{"compound": "gas-phase dissociation CoCp(CO)(thf)⁺ → Co(CO)(thf) + Cp⁺", "system": "thf: tetrahydrofuran", "method": "ωB97M-V//ωB97X-D3(BJ)", "remark": "not checked against measurements", "reaction energy for dissociation at 0 K [eV]": 5.60}
{"compound": "HfZrO4", "space_group": "Pc", "system": "Al on Zr's site next to Sc on Hf's site, polar orthorhombic phase, Hf and Zr in alternate (001) planes, charge -1, spin 1/2, about C1 symmetry, nucleus: Zr with 7 O at 2.03 to 2.31 Å, 4.72 Å from the atom with the most spin", "method": "DD-PBE0 on HSE06 geometries", "remark": "this charge is never the stable one; the isotropic part is numerically unsure by about 3 MHz; the isotropic part lacks core polarization", "isotropic ⁹¹Zr HFCC [MHz]": -2.77}
{"compound": "amorphous Ta2O5 with 4.7 OH per nm²", "system": "etch step *Ta + *OH + HI(g) → *Ta-I + H2O(g) (HI turning OH into H2O), at a site with one Ta that starts bonded to O at 1.86, O at 1.90, O at 1.93, O at 1.97, O at 2.16 and O at 2.17 Å, 1.27 nm² cell", "method": "HSE06-D3(BJ)//r²SCAN+rVV10", "remark": "not checked against measurements; a better way to the gas may need less; a higher saddle may lie on the way; one patch of a glass that a learned potential made; the saddle covers only a later part of the step; the surface is metastable, as it has a lower form", "overall activation barrier including desorption (largest uphill energy difference from any state to a later one) [eV]": 0.51}
{"compound": "an N vacancy with added 2 F near the interface of Si3N4 on the polar faces of GaN", "system": "1.2 Å into the amorphous Si3N4 from interface 1, the Ga face, (0001), of GaN against Si3N4", "method": "HSE06", "remark": "one site in one model; shallow levels aren't counted", "stable charge from the valence band maximum to the conduction band minimum of GaN [e]": 1}
{"compound": "amorphous multicomponent oxide with In, Ga and Zn cations in a mole ratio of 2:3:1", "system": "Zn atom (bonded to 5 O; 3.78 Å from the defect) at an O vacancy (charge 0; the missing O was bonded to 1 In and 2 Ga; nearest metals Ga at 1.6 Å, In at 1.7 Å, Ga at 2.2 Å, Zn at 2.9 Å and In at 3.1 Å)", "method": "HSE06 on r²SCAN geometries", "remark": "such values missed their lab check; a learned potential made the glass", "C_Q (e²qQ/h) of ⁶⁷Zn [MHz]": 32.1}
{"compound": "dimerized Si(100) slab (2×1 reconstruction, one terminal H per dimer atom)", "system": "band of the antisymmetric Si-C stretch of CH3 bonded to Si (mixed with the rock of CH3 bonded to Si; one mode per cell) at the reacting site after the step Si-H* + SiMe3Cl → Si-SiMe3* + HCl, 1.2 nm² cell", "method": "rev-vdW-DF2", "remark": "not checked against measurements; the product may have lower forms", "IIR per cell (E ⊥ surface) [km/mol]": 0.0}
{"compound": "amorphous multicomponent oxide with In, Ga and Zn cations in a mole ratio of 3:1:1", "system": "In atom (bonded to 5 O; 3.47 Å from the defect) at interstitial H (charge -1; as H on metal; nearest metals Ga at 1.8 Å, In at 1.9 Å, Zn at 3.0 Å, In at 3.4 Å and In at 3.4 Å)", "method": "LAK on r²SCAN geometries", "remark": "such values missed their lab check, which had only other elements; a learned potential made the glass; usually not the lowest form at this charge", "¹¹⁵In C_Q [MHz]": 197}
{"compound": "an α-In2Se3-type monolayer of Ga2Se2Te (Se-Ga-Te-Ga-Se from the bottom)", "system": "in a form with sixfold metals and the middle anion centred (AbCaB), on its own relaxed lattice", "method": "PBEsol", "remark": "not checked against measurements; rough, as the gap is nearly or fully closed; the gap closes away from the polar form, so it's sensitive to the k-mesh; the polar form is unstable", "E − E_polar [meV per 5-atom cell]": -2.55}
{"compound": "Cu(111) (clean surface)", "system": "C atom (bonded to 3 H and N; one of 4 alike) of intact adsorbed SiH2(NMe2)2, coverage 1.14 per nm²", "method": "r²SCAN on r²SCAN+rVV10 geometries", "remark": "the hole is probably overscreened in this small cell", "QTAIM charge of C in the presence of the core hole, including the hole's charge [e]": -0.77, "adsorbate Bader electron gain in the core-hole state (overstates charge transfer)": 0.54}
{"compound": "alpha-alumina", "system": "(Cl_{O}–Y_{Al}) defect complex, charge +2, spin 1/2, about C1 symmetry, nucleus: O with 3 Al at 1.87 to 2.00 Å, with the most spin", "method": "r²SCAN on HSE06 geometries", "¹⁷O quadrupolar coupling constant CQ [MHz]": -9.51, "Voronoi spin population of the atom [electrons]": 0.585}
{"compound": "short-circuited capacitor of (001)-oriented monoclinic HfO2 (space group P21/c) with (110)-oriented platinum electrodes", "system": "8 cation planes thick, clamped to the polar phase's lattice, twofold axis a along the polar phase's long axis, fcc Pt strained to fit the film, abrupt single-domain model", "method": "r²SCAN+rVV10", "remark": "not checked against measurements; the electrode is strained by up to 6.2%; an electrode reconstructed", "zero-field Pz of the mid-film structure (cubic fluorite reference) [μC/cm2]": 0.0, "D at the film center [μC/cm2]": 0.0, "out-of-plane lattice strain in the center of the film relative to bulk under the same in-plane strain [%]": 0.3}
{"compound": "o-hafnium oxide", "space_group": "Pca21, no. 29", "system": "(La_{Hf}–La_{Hf}) defect complex, charge -1, spin 1/2, about C1 symmetry, nucleus: O with 3 Hf at 2.13 to 2.23 Å and 1 O at 2.25 Å, with the most spin", "method": "DD-PBE0 on HSE06 geometries", "remark": "this charge is never the stable one; the defect's images may have set the spin's place; the electron may be partly the host's own", "¹⁷O isotropic hyperfine coupling constant [MHz]": -55.8, "A_dip(¹⁷O) (A∥ = A_iso + 2A_dip) [MHz]": -84.0, "¹⁷O quadrupolar coupling constant CQ [MHz]": -7.77, "Voronoi spin population of the atom [electrons]": 0.522}
{"compound": "gaseous SiCl3(OH)", "system": "name: trichloro(hydroxy)silane", "method": "G0W0@ωB97X-D3(BJ)//ωB97X-D3(BJ)", "electron binding energy of occupied level 1, numbered downward from the highest with degenerate levels taken together [eV]": 12.0, "electron binding energy of occupied level 2, numbered downward from the highest with degenerate levels taken together [eV]": 12.2, "electron binding energy of occupied level 3, numbered downward from the highest with degenerate levels taken together [eV]": 12.3, "electron binding energy of occupied level 4, numbered downward from the highest with degenerate levels taken together [eV]": 13.1, "electron binding energy of occupied level 5, numbered downward from the highest with degenerate levels taken together [eV]": 13.6, "electron binding energy of occupied level 6, numbered downward from the highest with degenerate levels taken together [eV]": 14.3}
{"compound": "rutile GeO2", "space_group": "P42/mnm", "system": "Sc on Ge's site, net spin 1 μB at charge 0 and 0 μB at charge -1", "method": "HSE06", "(-/0) charge transition level above the VBM [eV]": 0.25, "(-/0) charge transition level below the CBM [eV]": 3.52}
{"compound": "interstitially incorporated Ga in amorphous WO3", "system": "charge +3, Fermi level at mid-gap, mean over cells' lowest sites", "method": "PBEsol on r²SCAN geometries", "remark": "not checked against measurements; a learned potential made the glass; the glass settled further in some cells", "E_sol vs. bulk Ga [eV]": -4.60, "insertion energy relative to an isolated Ga atom [eV]": -7.67}
{"compound": "amorphous GaZnO_x (Ga/Zn = 1/1)", "system": "O atom (bonded to 4 Zn; 3.96 Å from the defect) at an O vacancy (charge +2; the missing O was bonded to 4 Zn; nearest metals Zn at 1.8 Å, Zn at 2.1 Å, Zn at 2.4 Å, Zn at 2.5 Å and Ga at 3.0 Å)", "method": "r2SCAN", "remark": "not checked against measurements; a learned potential made the glass; without the cell's charged background, about 0.2 eV higher per unit of positive charge; with the core hole its sign may differ", "ΔEB(O 1s, initial state) with respect to the pristine-film O average [eV]": -0.16, "defect-induced initial-state shift in the O 1s binding energy of the same atom [eV]": -0.01}
{"compound": "ZrSiO4", "space_group": "I41/amd", "system": "S on O's site", "method": "DD-RSH-CAM", "remark": "this charge state isn't settled", "S–Zr nearest-neighbour bond length for charge -2 [Å]": 2.36, "off-centre displacement of the S atom at charge -2 [Å]": 0.22}
{"compound": "interstitially incorporated Ag in amorphous ZrSiO4", "system": "mean over cells' lowest sites", "method": "r²SCAN+rVV10 on r²SCAN geometries", "remark": "not checked against measurements; a learned potential made the glass; a charge between them is left out, as it didn't stay on the guest", "(-/+) charge transition level above the VBM [eV]": 3.68}
{"compound": "F⁻-mediated oxidation of the Si-Si linkage of cluster Si(SiH3)2F-SiH3 (silicon model) by H2O2 in H2O", "system": "3 further explicit waters, etchant at 1 mol/L, its parts already together, multistep oxidation", "method": "r²SCAN-D4/SMD//B3LYP-D4", "remark": "this method missed its lab check", "Gibbs free energy of the reactant complex relative to the separated reactants at 25 °C [kJ mol⁻¹]": 4.5, "relative Gibbs energy of TS1 (Si-O bond forming and H transfer, 25 °C, separated reactants taken as zero) [kJ mol⁻¹]": 22.3, "Gibbs energy of the addition intermediate at 25 °C measured from the isolated reactants [kJ mol⁻¹]": 19.2, "free energy of the second transition state (formation of the Si-O bond, cleavage of the Si-Si and O-O bonds and 2 hydrogen transfers) with respect to the isolated reactants at 25 °C [kJ mol⁻¹]": 10.7, "G(product complex) − G(separated reactants) at 25 °C [kJ mol⁻¹]": -509.4}
{"compound": "gaseous PH2(NiPr2)", "system": "name: (diisopropylamino)phosphine", "method": "binary-encounter-Bethe (BEB) theory on Hartree-Fock orbitals with an ωB97M-V threshold", "remark": "not checked against measurements", "kiz (Maxwellian, Te = 2 eV) [m³/s]": 6.5e-16, "kiz (Maxwellian, Te = 3 eV) [m³/s]": 4.6e-15, "kiz (Maxwellian, Te = 5 eV) [m³/s]": 2.9e-14, "kiz (Maxwellian, Te = 10 eV) [m³/s]": 1.5e-13}
{"compound": "H-covered AlN(000-1)", "system": "reaction GaCl(g) + H* → GaHCl* (insertion in a surface bond) at a surface N atom, H on three top atoms in four, 1.00 nm² cell", "method": "transition-state theory on r²SCAN+rVV10", "remark": "not checked against measurements", "lg(r/s⁻¹) per vacant site for reaction from the gas phase at 1100 °C and 1 Torr": 2.0, "lg(r/s⁻¹) per vacant site for reaction from the gas phase at 1350 °C and 1 Torr": 2.2, "lg(r/s⁻¹) per vacant site for reaction from the gas phase at 1600 °C and 1 Torr": 2.4, "decadic logarithm of the unimolecular rate constant (s⁻¹) for reaction of the adsorbed complex at 1100 °C": 7.0, "decadic logarithm of the unimolecular rate constant (s⁻¹) for reaction of the adsorbed complex at 1350 °C": 7.9, "decadic logarithm of the unimolecular rate constant (s⁻¹) for reaction of the adsorbed complex at 1600 °C": 8.6}
{"compound": "cubic tantalum carbide", "space_group": "Fm-3m, no. 225", "system": "in shear on (110) along [1-10], other stresses relaxed", "method": "RPBE", "remark": "past the first instability in r2SCAN", "Cauchy shear stress at 24.5% shear strain [GPa]": 32.9}
{"compound": "amorphous In-Ga oxide (In:Ga = 2:1)", "system": "In atom (bonded to 6 O at 2.11 to 2.29 Å), defect-free, quenched sample 3", "method": "LAK on r²SCAN geometries", "remark": "such values missed their lab check, which had only other elements; a learned potential made the glass", "¹¹⁵In C_Q [MHz]": 130}
{"compound": "hydroxylated anatase TiO2(001), with 4.7 terminal OH per nm²", "system": "reaction O-H* + O-Ti(NEt2)3* → (O)2Ti(NEt2)2* + HNEt2 (later ligand exchange; following O-H* + Ti(NEt2)4 → O-Ti(NEt2)3* + HNEt2; the grafted Ti is bonded to one O of the surface), 1.28 nm² cell", "method": "r²SCAN+rVV10", "remark": "may be largely strain", "Ti-O bond length of the newly formed bond in the product [Å]": 1.91}